Calculations on the C-Zn pair (C<sub>Si</sub>–Zn<sub>Si</sub>) in c-Si (charge 0, spin 1, about C3v symmetry, nucleus: Si with 4 Si at 2.36 Å, 5.95 Å from the atom with the most spin, mean of 6 alike) with HSE06 (remark: the isotropic part lacks core polarization) yield a Fermi-contact hyperfine coupling a for silicon-29 of -2.27 MHz and an axial spin-dipolar term b of the ²⁹Si A-tensor (A∥ = a<sub>iso</sub> + 2b) of -1.12 MHz.
With PBEsol on HSE06 geometries, we obtain for a Co-for-Si substitution in 4H-SiC (4H polytype, charge -2, spin 3/2, on the hexagonal site of Si, about C3v symmetry, nucleus: Si with 4 C at 1.82 to 1.91 Å, 3.07 Å from the atom with the most spin, mean of 6 alike) (remark: the isotropic part lacks core polarization) a Fermi-contact hyperfine coupling a for silicon-29 of -3.59 MHz and an axial spin-dipolar term b of the ²⁹Si A-tensor (A∥ = a<sub>iso</sub> + 2b) of -0.32 MHz.